{"formula": "clean (111) surface of silicon in its 2×2 adatom reconstruction", "case": "reaction GeH3Cl(g) → GeH3* + Cl* (dissociative adsorption; GeH3 goes to the Si rest atom and Cl to the Si adatom) at an adatom and the nearest rest atom (bare Si and bare Si), surface supercell of 1.54 nm²", "xc": "transition-state theory on HSE06-D3(BJ)//r2SCAN+rVV10", "remark": "r2SCAN+rVV10 missed its lab check on barriers", "log10 k_ads→TS (k in s⁻¹) at 800 °C": 10.2, "log10 k_ads→TS (k in s⁻¹) at 1000 °C": 10.6}